Computed values

ScBr3* → ScBr2* + Br* on Al/Sc-terminated Al3Sc(111) with 5.2 preadsorbed C2H5 per nm², 1.16 nm² surface supercell; harmonic transition-state theory on optB88-vdW//rev-vdW-DF2 (remark: the same calculation in rev-vdW-DF2 missed its lab check on clean surfaces' barriers; the layer rearranges into a higher form than its reference, and a lower one may exist; getting through the layer probably has a higher barrier; may be too fast, as any rise to the separated fragments isn't counted); log10 of the forward rate constant in s⁻¹ (200 °C) 2.0; log10 of the forward rate constant in s⁻¹ (300 °C) 3.8; log10 of the forward rate constant in s⁻¹ (400 °C) 5.0; log10 of the reaction probability per collision from the gas (300 °C, if the layer doesn't block it) -1.0